DFT results

Calculations on Si on Al's site next to interstitial H in alpha-Al2O3 (R-3c) (charge -1, C3 symmetry, atom: the defect's H, with 1 Si and 1 Al as neighbours) with DFT (r2SCAN) yield a single-atom (Einstein) wavenumber (stiffest axis, with all other atoms held) of 2802 cm-1, a single-atom (Einstein) wavenumber (middle axis, with all other atoms held) of 1284 cm-1 and a single-atom (Einstein) wavenumber (softest axis, with all other atoms held) of 1279 cm-1.

With r2SCAN-D4//ωB97X-D3(BJ), we obtain for the gas-phase dissociation Ru(dmbd)(CO)3 → Ru(dmbd)(CO)2 + CO (dmbd: 2,3-dimethylbutadiene) (remark: not checked against measurements) a bond dissociation energy at 0 K of 1.90 eV.

With r2SCAN+rVV10, we obtain for the reaction HfCl4 → HfCl3* + Cl* at a full inhibitor layer of butanethiol (bound by BuSH → C4H9S* + ½ H2; 6.1 per nm²), less one molecule per cell, on bare Co(0001) surface (supercell area of 1.47 nm²) (remark: not checked against measurements; from a constrained structure, not a true saddle; the top may be a constrained point on the way into the layer) a transition-state energy (relative to the separated reactants) of 0.41 eV and a shift of the transition-state energy by the inhibitor (inhibited less uninhibited surface, each at its best site) of 2.48 eV.

With transition-state theory on PBE0-D3(BJ) on r2SCAN+rVV10 geometries, we obtain for one HF molecule in amorphous SiO2 with one OH group per six Si atoms (Si36O75H6 model) (remark: not checked against measurements; the glass is a bond-switching model; may hold only below about 10^1 Pa; uncertain by an order of magnitude or more; a real film may be far more permeable; in some cells a lower path may be missing) a log10 of the permeability in mol/(m s Pa) (dilute gas, 25 °C, median over 5 cells) of -17.6.

Calculations on MeNH2 adsorbed on Ir(111), with a quarter layer of O in fcc hollows (2×2) (molecular adsorption, coverage 0.98 nm⁻²) with r2SCAN+rVV10 yield a deformation energy of the surface of 0.11 eV, a deformation energy of the adsorbate of 0.03 eV, an interaction energy of the deformed adsorbate and surface of -2.06 eV and a nonlocal dispersion term of the adsorption energy of -0.33 eV.

With r2SCAN+rVV10, we obtain for strontium-doped ZrO2 in the polar Pca2_1 phase, Sr on 3.12% of cation sites with compensating V_O on 1.56% of O sites (0% biaxially strained (001) film, disorder represented by a single Zr31SrO63 SQS, concerted polarization flip, polar and spacer layers exchanging roles) (remark: this method missed its lab check; real films switch at far lower fields) an intrinsic coercive field from the path's steepest slope (forward) of 8.8 MV/cm and an intrinsic coercive field from the path's steepest slope (backward) of 7.2 MV/cm.

With r2SCAN+rVV10//rev-vdW-DF2, we obtain for the reaction CoCp(CO)2(g) + 2 SiH4(g) → CoSi2(s) + CpH(g) + 2 CO(g) + 7/2 H2(g) (remark: this method missed its lab check, putting depositions too far uphill) an electronic reaction energy of 0.06 eV, a reaction free energy with each gas at 1 bar (200 °C) of -2.11 eV, a reaction free energy with each gas at 1 bar (300 °C) of -2.53 eV and a reaction free energy with each gas at 1 bar (400 °C) of -2.94 eV.

Calculations on N on a lattice site (N_Si) in Si (overall spin moment 0 μB when the defect charge is +1, 1 μB when it is 0) with DD-r2SCAN yield a transition level above valence band (+1/0) of 0.34 eV and a transition level below conduction band (+1/0) of 0.81 eV. Experiment gives Si (Fd-3m) a defect level below the conduction band of 0.045 eV (for N, donor, electrical).

With rev-vdW-DF2//r2SCAN+rVV10, we obtain for the etch step (*O)2Si(OH)2 + H2O(g) + NH3(g) → (*O)Si(OH)3 + *OH + NH3(g) (H2O breaking the Si-O back bond, with NH3 as the proton's relay; once the site has reacted with 1 H2O) on amorphous SiO2 with a surface OH density of 4.1 nm⁻² (reaction site: Si, initial bonds to O: 1.61, 1.63, 1.63 and 1.63 Å, bond broken: 1.63 Å, cell area: 1.45 nm²) (remark: r2SCAN+rVV10 missed its lab check on barriers; a higher saddle may lie on the way; one patch of a glass that a learned potential made; one site of one small amorphous model; the surface is metastable, as it has a lower form) an activation barrier (from the adsorbed state) of 1.07 eV, a transition-state energy (relative to the separated reactants) of -0.50 eV, a reverse barrier (from an intermediate) of 0.53 eV and an overall barrier (largest rise from any state to a later one, desorption included) of 1.35 eV.

With optB88-vdW//rev-vdW-DF2, we obtain for HCN adsorbed at the (011) face of PtSi with Si termination (axis convention b < a < c) (remark: the same calculation in rev-vdW-DF2 missed its lab check on binding energies) a harmonic free energy of adsorption at 10 Pa (200 °C) of 0.10 eV, a harmonic free energy of adsorption at 10 Pa (300 °C) of 0.35 eV and a harmonic free energy of adsorption at 10 Pa (400 °C) of 0.60 eV.

Calculations on tetrakis(dimethylamido)hafnium adsorbed on a full inhibitor layer of aniline (bound by aniline → C6H6N* + ½ H2; 4.5 per nm²), less one molecule per cell, on clean TiN(100) surface (cell footprint 1.78 nm², gas pressure set to 10 Pa) with transition-state theory on rev-vdW-DF2//r2SCAN+rVV10 (remark: not checked against measurements; with estimated vibrations) yield a log10 of the equilibrium fractional coverage by the intact molecule, ignoring reactions (250 °C) of -10.4.

Calculations on the reaction Si-CH3 + CH3OH → Si-OCH3 + CH4 of one molecule with one Si-CH3 bond in organosilicate glass (SiCOH) with CH3/Si = 2/3 (Si27C18O45H54 model) (single site chosen for a low-energy transition state: bond length 1.83 Å, Si under attack with 3 O and 1 C neighbors, departing C with 3 H and 1 Si neighbors and angles to the bond of 111°, 111° and 111°) with rev-vdW-DF2 on r2SCAN+rVV10 geometries (remark: not checked against measurements; the glass is a bond-switching model) yield an energy of the molecule beside the bond before it reacts (relative to the free gas and the empty glass) of -0.46 eV.

Calculations on a Ga atom (bonded to 5 O; 3.70 Å from the defect) at an O vacancy holding one H (charge +1; as H on metal; the missing O was bonded to 3 Ga; nearest metals Ga at 1.7 Å, Ga at 2.0 Å, Ga at 2.0 Å, Ga at 2.9 Å and Ga at 3.1 Å) in non-crystalline Ga2O3 with DFT (r2SCAN) (remark: not checked against measurements; a learned potential made the glass; without the cell's charged background, about 0.2 eV higher per unit of positive charge; with the core hole its sign may differ) yield an initial-state Ga 1s binding-energy shift (relative to its element's mean in the defect-free film) of 0.14 eV and an initial-state Ga 1s binding-energy shift (relative to the same atom without the defect) of 0.01 eV.

Calculations on a vacancy of B beside a vacancy of N in free-standing monolayer h-BN with r2SCAN+rVV10 (remark: the carrier is lower when delocalised; such values missed their lab check) yield a transition level above valence band (+1/0) of -0.78 eV and a transition level relative to the vacuum level (+1/0) of -6.82 eV.

Calculations on Si-terminated Mo5Si3(110) with an adlayer of P atoms (A = 1.01 nm²) with r2SCAN+rVV10//rev-vdW-DF2 (remark: not checked against measurements) yield a mean formation energy per adsorbate (15.9 per nm², against PH3(g) and H2(g)) of -0.34 eV, a mean formation energy per adsorbate (16.9 per nm², against PH3(g) and H2(g)) of -0.30 eV and a mean formation energy per adsorbate (17.9 per nm², against PH3(g) and H2(g)) of -0.24 eV.

With scalar-relativistic r2SCAN, we obtain for a neutral Be atom interacting with a neutral Au atom in vacuum (head-on approach along the lowest potential curve found, at the stated c.m. energy) (remark: not checked against measurements) a distance of closest approach (at 1 eV) of 1.504 Å, a distance of closest approach (at 3 eV) of 1.425 Å, a distance of closest approach (at 10 eV) of 1.262 Å, a distance of closest approach (at 30 eV) of 1.058 Å, a distance of closest approach (at 100 eV) of 0.816 Å and a distance of closest approach (at 300 eV) of 0.596 Å.

Calculations on an H atom (neighbours In at 1.82 Å (which has 5 O), In at 2.07 Å (4 O); nearest O at 2.61 and 2.68 Å) at an O vacancy holding one H (charge -1; as H on metal; the missing O was bonded to 3 In and 1 Ga; nearest metals In at 1.8 Å, In at 2.4 Å, Ga at 2.6 Å, In at 3.5 Å and In at 3.6 Å) in amorphous In-Ga-Zn-O (In:Ga:Zn = 2:1:1) with HSE06 on r2SCAN geometries (remark: such values missed their lab check, which had only other elements; a learned potential made the glass; it may ionize in a larger cell; metals trap two of the electrons, and in HSE06 such forms are almost never as stable as charge +1; includes a lasting rearrangement of the glass) yield a quadrupole coupling C_Q of ²H of 0.043 MHz and a field-gradient asymmetry η of 0.57.

Calculations on the gas-phase dissociation TeOCl⁻ → TeO⁻ + Cl with ωB97M-V//ωB97X-D3(BJ) (remark: not checked against measurements; a ground state's spin is unsure) yield a dissociation energy at 0 K of 3.04 eV.

Calculations on an In atom (neighbours O at 2.07, 2.14, 2.20, 2.24, 2.40 and 2.51 Å; H at 2.13 Å; nearest metal In at 3.21 Å; 2.13 Å from the defect) at interstitial H (charge 0; as H on metal; nearest metals Zn at 1.7 Å, In at 2.1 Å, In at 2.7 Å, In at 3.1 Å and Ga at 3.3 Å) in non-crystalline InGaZnO4 with HSE06 on r2SCAN geometries (remark: a learned potential made the glass; the structure isn't a minimum in HSE06; this form is never the stable one in HSE06) yield a net s spin on the atom (in its PAW sphere) of -0.007 electrons, a net p spin on the atom (in its PAW sphere) of 0.004 electrons and a net d spin on the atom (in its PAW sphere) of 0.011 electrons.

With PBEsol on r2SCAN geometries, we obtain for an added Mo atom in a-W4N (relaxed from the largest voids, site-averaged) (remark: not checked against measurements; a learned potential made the glass) a solution energy (against bulk Mo) of 0.81 eV.

With DFT-LDA, we obtain for Ba-doped monoclinic HfO2 (P21/c) with Ba on 3.12% of cation sites and charge-compensating vacancies on 1.56% of O sites (polar-phase (001) in-plane lattice, ε∥ = 0%, this phase in its lowest-energy epitaxial orientation, single quasirandom Hf31BaO63 supercell) (remark: not checked against measurements) a mean static permittivity (at fixed strain) of 17.7, a static permittivity normal to the film (at fixed strain, with its long axis along the film's normal and its twofold axis in the film's plane) of 15.0, a mean optical permittivity of 5.00, a lowest principal static permittivity (at fixed strain) of 14.6, a middle principal static permittivity (at fixed strain) of 19.1 and a highest principal static permittivity (at fixed strain) of 19.4.

With DFT-LDA, we obtain for polar orthorhombic (Pca21) ZrO2 with La on 6.25% of the cation sites and Mo on 3.12% of the cation sites (stress-free, Zr29La2MoO64 SQS supercell, one configuration) (remark: not checked against measurements) a Hill bulk modulus of 208 GPa and a Hill shear modulus of 99 GPa.

Calculations on a C atom (in C2H5Al; bonded to 3 H and C) of the adsorbed product of the step N-H* + N-AlEt2* → (N)2AlEt* + C2H6 (earlier: AlEt3 monomer binds at N-H and loses Et as C2H6) on AlN(10-10), with one NH2 on each top Al and one H on each top N (coverage 1.08 per nm²) with HSE06 ΔSCF on r2SCAN+rVV10 geometries (remark: not checked against measurements; the product may have lower forms) yield a core-level C 1s binding-energy shift (relative to C bonded to 3 H and C in gaseous AlEt3) of -1.23 eV.

With r2SCAN+rVV10, we obtain for the reaction AsH2C(CH3)3(g) → AsHC(CH3)3* + H* (dissociative adsorption; AsHC(CH3)3 goes to the Al atom and H to the As atom) at two bonded surface atoms (bare Al and bare As) on clean AlAs(110) (1.36 nm² cell) a As-Al distance at the transition state (a bond that the reaction forms) of 2.47 Å, a H-As distance at the transition state (a bond that the reaction forms) of 1.75 Å, a As-H distance at the transition state (a bond that the reaction breaks) of 1.90 Å and a lower bound on the transition state's imaginary frequency of 649 cm-1.